First-principles data

According to PET-MAD (a learned potential), a (112̄2) ruthenium grain boundary doped with C interstitially in void 1 and substitutionally on the loosely packed Ru site has a GB segregation energy E_seg per defect of 0.227 eV and a grain boundary excess volume of 0.709 Å. According to PET-MAD (a learned potential), a Σ3(111) grain boundary in Cu with its roomy atom taken out, in a 2-fold cell has a GB segregation energy E_seg per defect of -0.141 eV and a grain boundary excess volume of 0.657 Å. At the r2SCAN (VASP, four layers) level, O/Ti(0001) shows an oxygen adsorption energy (θ = 1/4 ML) of -6.36 eV and a ΔWF at 1/4 ML coverage of -0.28 eV. According to CCSD(T) at the basis limit, the insertion of BCl into the H₃Ge–Cl bond has an E_bind of the complex of 7.76 kJ/mol, a ΔE‡ for insertion of 39.59 kJ/mol and a ΔE of reaction of -262.08 kJ/mol. According to PET-MAD (a learned potential), a Σ = 9 (221) CSL boundary in molybdenum with the atom at the spacious site replaced by sulfur and the atom at the crowded site removed has a GB segregation energy E_seg per defect of -2.38 eV and a grain boundary excess volume of 0.524 Å. According to kinetic Monte Carlo on r2SCAN (our DFT code), oxygen on Al(111), after 300 L of O2 at 600 K has a Θ(O) of 0.98 ML. At the r2SCAN (our DFT code, relaxing) level, a Σ5(210) GB in Ir with interstitial Si at site 1 shows a GB segregation energy E_seg per defect of -1.45 eV, a grain boundary formation energy of 0.242 J/m2, a grain boundary excess volume of 0.897 Å and a RA of 0.6197 fΩ m². According to r2SCAN (our DFT code, free layers: 2, layers: 6, vacuum ang: 20), oxygen adsorbed on Hf(0001) strained by +3% (remark: may be unconverged) has a ΔWF at 1/4 ML coverage of -0.40 eV.